Simulation summary

| Formula | Space group | Theory | Result |
|---|---|---|---|
| CsMo3S3 | P63/m, No. 176 | r2SCAN | imaginary part of the interband dielectric function at 3 eV 14; imaginary part of the interband dielectric function at 5 eV 6.9 |
| C24H20Cd2Cl2N12O2 | P-1, No. 2 | r²SCAN+rVV10 | shear modulus μ 6.2 GPa; Young's modulus (Y) 15.7 GPa; Poisson ratio (ν) 0.27; density 1.91 g/cm3; bulk modulus (K) 9.6 GPa; universal anisotropic index 2.4 |